Calculated properties

* tetragonal VTa2B2 (P4/mbm), using the VMo2B2 cell parameters: r²SCAN computed electronic band gap 0.00 eV
* tetragonal TaAu4 (I4/m): GGA-PBEsol volume per atom 16.9 Å³ per atom
* Sc3Al2N5 (I4/mmm): HSE (remark: doubtful: it includes the strain energy of another functional's geometry) formation energy per atom -1.67 eV per atom
* orthorhombic RhCdIn (Imma): WC electronic DOS in a window of about ±0.4 eV centered on the Fermi energy 0.360 states/eV per atom
* trigonal Li2H6PtO6 (P-3), (0001) biaxial strain, ε = -2.25%: rVV10 strain energy per atom 2.947 meV/atom, half-trace of the in-plane stress tensor (compression negative) -2.894 GPa
* AgCu2Bi (Pmmn): WC electronic DOS in a window of about ±0.2 eV centered on the Fermi energy 0.349 states/eV per atom
* tetragonal HfPd6Zn (P4/mmm), +1.5% biaxial strain parallel to (001), zero out-of-plane strain: r²SCAN (remark: without LO-TO splitting) maximum zone-center phonon frequency (no LO-TO splitting) 194 cm⁻¹
* tetragonal RhPt3Zn4 (P4/mmm), +3% shear deformation between [100] and [001]: r²SCAN electronic DOS in a window of about ±0.2 eV centered on the Fermi energy 0.196 states/eV per atom, strain energy per atom 4.076 meV/atom, stress in shear 3.135 GPa